* Ge₂Pb₃C₃Sn₂ (space group R3m): LDA density of states within about 0.2 eV of the Fermi level 0.214 states/eV per atom
* L10 AuAg (space group P4/mmm): revTPSS density of states within about 0.2 eV of the Fermi level 0.245 states/eV per atom, mean Fermi velocity 11.55 10⁵ m/s
* HfTi₂ (space group C2/m), uniaxial [001] strain of -1.2%: LDA density of states within about 0.2 eV of the Fermi level 1.162 states/eV per atom
* WMoN2 (space group P3m1), +3.6% uniaxial strain along [11-20], other dimensions held: PBE density of states within about 0.2 eV of the Fermi level 0.379 states/eV per atom, energy relative to the unstrained cell 23.89 meV/atom, uniaxial stress, positive in tension 19.52 GPa
* CdZn (space group P6̄m2): LDA density of states within about 0.2 eV of the Fermi level 0.234 states/eV per atom, mean Fermi velocity 13.04 10⁵ m/s
* Pd₃AgCu₂Sn₂ (space group Pm): WC density of states within about 0.2 eV of the Fermi level 0.387 states/eV per atom
* Zn₃Sb₂ (space group Pn3̄m): rVV10 (remark: doubtful) density of states within about 0.2 eV of the Fermi level 0.256 states/eV per atom
* RuIr₃Ni₂ (space group P3m1): RPBE density of states within about 0.2 eV of the Fermi level 1.411 states/eV per atom
* K₂PdF₄ (space group I4/mmm), ε_biax = -3% in the (001) plane: PBE density of states within about 0.2 eV of the Fermi level 0.269 states/eV per atom, energy relative to the unstrained cell 8.635 meV/atom, mean in-plane stress, positive in tension -2.313 GPa
* Ta3Nb2N5 (space group Amm2), +0.5% biaxial strain in the (001) plane: optB88-vdW density of states within about 0.2 eV of the Fermi level 0.061 states/eV per atom
* Ca₃AuN (space group Pm3̄m): LDA density of states within about 0.2 eV of the Fermi level 0.507 states/eV per atom
* NbMo (space group Cmmm): LDA density of states within about 0.2 eV of the Fermi level 0.588 states/eV per atom, mean Fermi velocity 8.177 10⁵ m/s
* CuSnF₆ (space group R3̄): PBE+U+D3(BJ) density of states within about 0.2 eV of the Fermi level 0.495 states/eV per atom, spin polarisation near the Fermi level -100 %, largest spin moment on one atom 0.796 μB
* NiAs-type NiSb, uniaxial [0001] strain of +2%, laterally clamped: r2SCAN density of states within about 0.2 eV of the Fermi level 0.450 states/eV per atom, mean Fermi velocity 6.676 10⁵ m/s, energy relative to the unstrained cell 3.591 meV/atom, uniaxial stress, positive in tension 3.599 GPa
* TaNbCN (space group P3m1), ε_biax = +1% in the (0001) plane: PBEsol density of states within about 0.2 eV of the Fermi level 0.429 states/eV per atom, mean Fermi velocity 4.554 10⁵ m/s
* Ni₃Pd (space group Fm3̄m), pressurized to 2 GPa: LDA density of states within about 0.2 eV of the Fermi level 1.859 states/eV per atom, spin polarisation near the Fermi level -50.35 %, largest spin moment on one atom 0.565 μB
* Ti₃VC₂N₂ (space group Cm), under biaxial strain of -3.6% in the (001) plane, other dimensions fixed: PW91 density of states within about 0.2 eV of the Fermi level 0.404 states/eV per atom, energy relative to the unstrained cell 58.64 meV/atom, mean in-plane stress, positive in tension -29.60 GPa
* LiAg3 (space group I4/mmm): WC density of states within about 0.2 eV of the Fermi level 0.268 states/eV per atom, mean Fermi velocity 11.05 10⁵ m/s
* rutile TaO2 (space group P42/mnm): PBEsol density of states within about 0.2 eV of the Fermi level 0.403 states/eV per atom
* rhombohedral Sb (space group R3̄m), pressurized to 3 GPa: PBE+D3(BJ) (remark: doubtful) density of states within about 0.2 eV of the Fermi level 0.126 states/eV per atom
* YCo₅ (space group P6/mmm), ε_biax = +0.75% in the (0001) plane: PBE density of states within about 0.2 eV of the Fermi level 1.533 states/eV per atom, spin polarisation near the Fermi level -77.69 %, largest spin moment on one atom 1.536 μB [expt.: unstrained YCo5 (CaCu5 type, P6/mmm): ordered moment = 1.72 μB (for Co, 3g site, neutron diffraction)]
* NaAlSi (space group P4/nmm), ε_biax = +1.5% in the (001) plane: LDA density of states within about 0.2 eV of the Fermi level 0.138 states/eV per atom, energy relative to the unstrained cell 2.860 meV/atom, mean in-plane stress, positive in tension 1.583 GPa
* HfTaS₂Se₂ (space group P3m1): PBE+D3(BJ) density of states within about 0.2 eV of the Fermi level 0.380 states/eV per atom
* MoNiSi (space group F4̄3m): LDA density of states within about 0.2 eV of the Fermi level 1.852 states/eV per atom, mean Fermi velocity 1.871 10⁵ m/s, largest spin moment on one atom 0.002 μB
* Ba₂MnTaO₆ (space group P4/mmm): revPBE density of states within about 0.2 eV of the Fermi level 0.074 states/eV per atom, spin polarisation near the Fermi level 96.89 %, largest spin moment on one atom 3.620 μB
* Nb₂Zr₃N₅ (space group R3̄m): PBE density of states within about 0.2 eV of the Fermi level 0.389 states/eV per atom
* NbPBr (space group P6̄m2): rev-vdW-DF2 (remark: doubtful) density of states within about 0.2 eV of the Fermi level 0.409 states/eV per atom
* TiWCr₂C₂ (space group P4mm), uniaxial [110] strain of -1.5%: PBEsol density of states within about 0.2 eV of the Fermi level 0.604 states/eV per atom, energy relative to the unstrained cell 4.641 meV/atom, uniaxial stress, positive in tension -9.224 GPa
* IrCo (space group Pm), ε_biax = -3% in the (010) plane: optB88-vdW density of states within about 0.2 eV of the Fermi level 1.305 states/eV per atom, spin polarisation near the Fermi level -11.07 %, largest spin moment on one atom 1.443 μB
* WMn₂Sn (space group Fm3̄m): LDA (remark: doubtful) density of states within about 0.2 eV of the Fermi level 0.348 states/eV per atom
* rock-salt TiC (space group Fm3̄m), pressurized to 8 GPa: LDA density of states within about 0.2 eV of the Fermi level 0.146 states/eV per atom
* WRu (space group P4/mmm): PBEsol density of states within about 0.2 eV of the Fermi level 0.972 states/eV per atom, mean Fermi velocity 6.074 10⁵ m/s